DFT results

hybrid DFT (HSE06) run on monoclinic InAl3Ga3P4Sb3 (Cm), +1.5% biaxial strain in the (001) plane finished: first-shell Ga bond distance (max.) = 2.683 Å, lattice strain perpendicular to the (001) planes = -1.109 %
DFT-PBEsol run on monoclinic ordered PbS0.5Se0.5 (C2/m), -1% biaxial strain in the (001) plane finished: total energy per atom referenced to zero strain = 1.806 meV/atom, mean in-plane stress σ_∥ (positive = tensile) = -1.082 GPa
PET-OMAD-S (machine-learned potential) run on orthorhombic Y2Si3 (Fdd2) finished: volume = 18.9 A^3/atom
rVV10 run on SiAsS (P-1) (remark: without LO-TO splitting) finished: highest optical phonon frequency at Γ = 502 cm-1
SevenNet-0 (machine-learned potential) run on Zn3CdO2S2 (C2) finished: formation energy from the elements = -1.00 eV/atom
DFT-PBEsol run on hexagonal TiPdS2 (P-6m2) finished: bulk modulus = 103 GPa
HISS+SOC run on BaIrRhO6 (P312), -0.5% uniaxial strain along [0001] finished: volume = 14.6 A^3/atom
hybrid DFT (HSE06) run on rhombohedral Ba2La4SO7 (R3m), +4.5% biaxial strain in the (0001) plane (remark: without LO-TO splitting) finished: highest optical phonon frequency at Γ = 443 cm-1